Computed values

At the r2SCAN on HSE06 geometries level, a vacant Zn site complexed with a Li atom occupying a Zn lattice site in B4 ZnO (charge -2, spin 1/2, about C1 symmetry, nucleus: O with 2 Zn at 1.97 Å and 1 Li at 1.98 Å, with the most spin) (remark: in a test radical the isotropic part was over 25% off the all-electron value) shows a ¹⁷O Fermi contact term of -95.7 MHz and an A_dip(¹⁷O) (A∥ = A_iso + 2A_dip) of -115 MHz.

At the DD-PBE0 on HSE06 geometries level, Ge on Hf's site in HfZrO4 in Pc (polar orthorhombic phase, Hf and Zr in alternate (001) planes, charge -1, spin 1/2, about C1 symmetry, nucleus: O with 1 Ge at 1.85 Å and 2 Zr at 2.06 to 2.21 Å, 1.85 Å from the atom with the most spin) (remark: this charge is never the stable one) shows a ¹⁷O Fermi contact term of -25.2 MHz, an A_dip(¹⁷O) (A∥ = A_iso + 2A_dip) of -7.57 MHz, a ¹⁷O C_Q of -4.28 MHz and an atomic spin population (Voronoi partitioning) of 0.045 electrons.

According to HSE06, a C atom occupying an O lattice site in cassiterite (SnO2) (charge -1, spin 1/2, about C2v symmetry, nucleus: O with 3 Sn at 2.04 to 2.11 Å, 3.0 Å from the atom with the most spin, mean of 4 alike) has a ¹⁷O Fermi contact term of -1.51 MHz, an A_dip(¹⁷O) (A∥ = A_iso + 2A_dip) of -1.48 MHz, a ¹⁷O C_Q of 6.49 MHz, an EFG asymmetry parameter η of 0.33, an atomic spin population (Voronoi partitioning) of 0.007 electrons and a PAW-sphere p spin population of the atom of 0.005 electrons.

According to r2SCAN on HSE06 geometries, a vacant O site complexed with an Al atom occupying a Si lattice site in low quartz (SiO2) (charge 0, spin 1/2, about C1 symmetry, nucleus: O with 1 Si at 1.59 Å and 1 Al at 1.67 Å, 3.9 Å from the atom with the most spin) (remark: this charge is never the stable one; in a test radical the isotropic part was over 25% off the all-electron value) has a ¹⁷O Fermi contact term of -14.7 MHz and an A_dip(¹⁷O) (A∥ = A_iso + 2A_dip) of -3.85 MHz.

At the PBEsol on HSE06 geometries level, a vacant O site complexed with a C atom occupying an O lattice site in bixbyite In2O3 (charge +1, spin 1/2, about C1 symmetry, nucleus: O with 4 In at 2.16 to 2.21 Å, 2.93 Å from the atom with the most spin) (remark: this charge is never the stable one) shows a ¹⁷O Fermi contact term of -22.1 MHz, an A_dip(¹⁷O) (A∥ = A_iso + 2A_dip) of -8.86 MHz, a ¹⁷O C_Q of 0.83 MHz and an atomic spin population (Voronoi partitioning) of 0.058 electrons.

According to r2SCAN on HSE06 geometries, interstitial Fe in monoclinic HfO2 in P21/c (charge -1, spin 1/2, about C1 symmetry, nucleus: O with 4 Hf at 2.18 to 2.26 Å and 1 Fe at 2.20 Å, 2.2 Å from the atom with the most spin) (remark: in a test radical the isotropic part was over 25% off the all-electron value) has a ¹⁷O Fermi contact term of -41.3 MHz and an A_dip(¹⁷O) (A∥ = A_iso + 2A_dip) of -6.15 MHz.

At the r2SCAN on HSE06 geometries level, Ag on Ga's site in InGaZnO4 in P2/m (Ga and Zn ordered in rows, charge +1, spin 1/2, about Cs symmetry, nucleus: O with 1 Ag at 1.97 Å and 3 In at 2.23 to 2.37 Å, 3.09 Å from the atom with the most spin) (remark: in a test radical the isotropic part was over 25% off the all-electron value) shows a ¹⁷O Fermi contact term of -3.90 MHz and an A_dip(¹⁷O) (A∥ = A_iso + 2A_dip) of -4.98 MHz.

At the HSE06 level, O in an interstitial position in alpha-GaN (charge -1, spin 1/2, about Cs symmetry, nucleus: O with 3 Ga at 1.80 to 2.11 Å, part of the defect, 2.1 Å from the atom with the most spin) (remark: this charge is never the stable one) shows a ¹⁷O Fermi contact term of -85.1 MHz, an A_dip(¹⁷O) (A∥ = A_iso + 2A_dip) of -45.6 MHz, an atomic spin population (Voronoi partitioning) of 0.268 electrons, a s-orbital spin population in the atom's PAW sphere of 0.012 electrons and a PAW-sphere p spin population of the atom of 0.233 electrons.

At the r2SCAN on HSE06 geometries level, a vacant O site complexed with a vacant Hf site in zircon-type HfSiO4 (charge -3, spin 1/2, about Cs symmetry, nucleus: O with 1 Si at 1.60 Å and 1 Hf at 1.97 Å, 4.0 Å from the atom with the most spin) (remark: in a test radical the isotropic part was over 25% off the all-electron value) shows a ¹⁷O Fermi contact term of -3.70 MHz and an A_dip(¹⁷O) (A∥ = A_iso + 2A_dip) of -1.71 MHz.

According to DD-PBE0 on HSE06 geometries, a vacancy of La in hexagonal La2O3 in P-3m1 (charge -2, spin 1/2, about Cs symmetry, nucleus: O with 4 La at 2.36 to 2.55 Å and 1 O at 2.41 Å, part of the defect, 2.41 Å from the atom with the most spin) (remark: this charge is never the stable one; the state is in doubt) has a ¹⁷O Fermi contact term of -39.6 MHz, an A_dip(¹⁷O) (A∥ = A_iso + 2A_dip) of -47.3 MHz, a ¹⁷O C_Q of -5.36 MHz and an atomic spin population (Voronoi partitioning) of 0.294 electrons.

According to PBEsol on HSE06 geometries, a N atom occupying an O lattice site in cubic Y2O3 in Ia-3 (charge 0, spin 1/2, about C1 symmetry, nucleus: O with 4 Y at 2.26 to 2.32 Å, 2.94 Å from the atom with the most spin) has a ¹⁷O Fermi contact term of -3.00 MHz, an A_dip(¹⁷O) (A∥ = A_iso + 2A_dip) of -5.10 MHz, a ¹⁷O C_Q of -0.93 MHz and an atomic spin population (Voronoi partitioning) of 0.032 electrons.

According to HSE06, a Cu atom occupying an Al lattice site in sapphire (Al2O3) (charge -1, spin 1/2, about C1 symmetry, nucleus: O with 3 Al at 1.83 to 1.94 Å and 1 Cu at 1.92 Å, 1.92 Å from the atom with the most spin, mean of 2 alike) has a ¹⁷O Fermi contact term of -42.4 MHz, an A_dip(¹⁷O) (A∥ = A_iso + 2A_dip) of -12.7 MHz, a ¹⁷O C_Q of 2.38 MHz, an EFG asymmetry parameter η of 0.62, an atomic spin population (Voronoi partitioning) of 0.067 electrons and a s-orbital spin population in the atom's PAW sphere of 0.005 electrons.

According to r2SCAN on HSE06 geometries, H in an interstitial position in alpha-quartz GeO2 (charge 0, spin 1/2, about C1 symmetry, nucleus: O with 2 Ge at 1.73 to 1.78 Å, 1.78 Å from the atom with the most spin) (remark: this charge is never the stable one; in a test radical the isotropic part was over 25% off the all-electron value) has a ¹⁷O Fermi contact term of -55.6 MHz and an A_dip(¹⁷O) (A∥ = A_iso + 2A_dip) of -6.71 MHz.

According to r2SCAN on HSE06 geometries, a Cu atom occupying a Ti lattice site in rutile TiO2 (charge -2, spin 1/2, about C2h symmetry, nucleus: O with 2 Ti at 1.85 Å and 1 Cu at 2.09 Å, 2.09 Å from the atom with the most spin, mean of 2 alike) (remark: in a test radical the isotropic part was over 25% off the all-electron value) has a ¹⁷O Fermi contact term of -9.01 MHz and an A_dip(¹⁷O) (A∥ = A_iso + 2A_dip) of -2.69 MHz.

According to r2SCAN on HSE06 geometries, N in an interstitial position in monoclinic ZrO2 (charge 0, spin 1/2, about C1 symmetry, nucleus: O with 3 Zr at 2.05 to 2.13 Å, 3.68 Å from the atom with the most spin) (remark: this charge is never the stable one; in a test radical the isotropic part was over 25% off the all-electron value) has a ¹⁷O Fermi contact term of -3.16 MHz and an A_dip(¹⁷O) (A∥ = A_iso + 2A_dip) of -1.79 MHz.

At the PBEsol on HSE06 geometries level, a C atom occupying an O lattice site in beta-Ga2O3 (charge +1, spin 1/2, on the O site with 3 Ga at a mean 1.87 Å, about Cs symmetry, nucleus: O with 4 Ga at 1.91 to 2.07 Å, 2.73 Å from the atom with the most spin, mean of 2 alike) (remark: this charge is never the stable one) shows a ¹⁷O Fermi contact term of -5.74 MHz, an A_dip(¹⁷O) (A∥ = A_iso + 2A_dip) of -5.30 MHz, a ¹⁷O C_Q of -1.72 MHz and an atomic spin population (Voronoi partitioning) of 0.032 electrons.